First-principles data

Formula & Symmetry & Case & Theory & Result \\
\hline
kotulskite (palladium monotelluride) & - & - & DFT-r2SCAN & D(E) averaged from about 0.2 eV below to about 0.2 eV above E$_F$ 0.492 states/eV per atom; avg. Fermi velocity v$_F$ 5.899 10⁵ m/s \\
SnInAu & Cm & - & DFT-r2SCAN & D(E) averaged from about 0.2 eV below to about 0.2 eV above E$_F$ 0.314 states/eV per atom \\
CoAg & R-3m & - & DFT-PBE & D(E) averaged from about 0.2 eV below to about 0.2 eV above E$_F$ 1.004 states/eV per atom; avg. Fermi velocity v$_F$ 3.512 10⁵ m/s; spin polarization near the Fermi level -70.85 %; highest spin moment of any atom 1.835 Bohr magnetons \\
Zn$_4$HfSrSb$_4$ & P2/m & - & DFT-PBEsol & D(E) averaged from about 0.2 eV below to about 0.2 eV above E$_F$ 0.387 states/eV per atom \\
Ru$_2$TaTi & P4/mmm & - & SCAN & D(E) averaged from about 0.2 eV below to about 0.2 eV above E$_F$ 0.725 states/eV per atom; avg. Fermi velocity v$_F$ 3.200 10⁵ m/s \\
Pb$_2$ScPS$_6$ & Fm-3m & at 8 GPa & DFT-PBE & D(E) averaged from about 0.2 eV below to about 0.2 eV above E$_F$ 0.373 states/eV per atom \\
PdLi$_2$Sb & F-43m & - & DFT-PBE & D(E) averaged from about 0.2 eV below to about 0.2 eV above E$_F$ 0.332 states/eV per atom; avg. Fermi velocity v$_F$ 7.704 10⁵ m/s \\
SrHgN & P4$_2$/mmc & - & TPSS & D(E) averaged from about 0.2 eV below to about 0.2 eV above E$_F$ 0.308 states/eV per atom \\
ordered SnS$_{0.5}$Se$_{0.5}$ & P3m1 & using the Pb$_2$SSe cell parameters & DFT (LDA) & D(E) averaged from about 0.2 eV below to about 0.2 eV above E$_F$ 0.092 states/eV per atom \\
ordered PdNiSi$_{0.5}$Ge$_{1.5}$ & Pm & -3% biaxial strain parallel to (001) & DFT-PBE & D(E) averaged from about 0.2 eV below to about 0.2 eV above E$_F$ 0.360 states/eV per atom; E(ε) − E(0) 16.52 meV atom⁻¹; average in-plane normal stress (+ tensile, − compressive) -5.806 GPa \\
CrAuSe$_2$ & P-3m1 & - & r²SCAN+rVV10 & D(E) averaged from about 0.2 eV below to about 0.2 eV above E$_F$ 0.220 states/eV per atom; avg. Fermi velocity v$_F$ 4.123 10⁵ m/s; spin polarization near the Fermi level 39.68 %; highest spin moment of any atom 3.369 Bohr magnetons \\
simple cubic antimony & - & at 1.5 GPa & PW91 & D(E) averaged from about 0.2 eV below to about 0.2 eV above E$_F$ 0.489 states/eV per atom; avg. Fermi velocity v$_F$ 15.76 10⁵ m/s \\